Calculated properties

Formula  Symmetry  Method  Mean distance from Cu to its 10 nearest neighbours [Å]  Mean distance from Au to its 10 nearest neighbours [Å]
monoclinic CaCu2Au2Al8  C2/m  DFT (r2SCAN)  2.653  2.691